Calculated properties

Calculations on GaBiSe2 (R-3m, #166) with GAM yield a formation energy of -0.29 eV per atom.

With HSE06, we obtain for Ga2PSb (Pmc2_1, #26) a formation energy of -0.32 eV per atom.

Calculations on KNa2VSe4 (I-42m, #121) with rSCAN (remark: doubtful: it includes the strain energy of another functional's geometry) yield a formation energy of -1.11 eV per atom.

With TM, we obtain for Pt5Ag3 (R-3m, #166) a formation energy of -0.02 eV per atom.

With WC, we obtain for CsBiCl6 (R-3m, #166) (remark: doubtful: it includes the strain energy of another functional's geometry) a formation energy of -0.98 eV per atom.

Calculations on ZrNb2WSe8 (Pmm2, #25) with r²SCAN+rVV10 yield a formation energy of -0.95 eV per atom.

With r2SCAN, we obtain for HfFe5B2 (Immm, #71) a formation energy of -0.29 eV per atom.

Calculations on MoMn3 (Cmcm) with r2SCAN (remark: doubtful: it includes the strain energy of another functional's geometry) yield a formation energy of 0.26 eV per atom.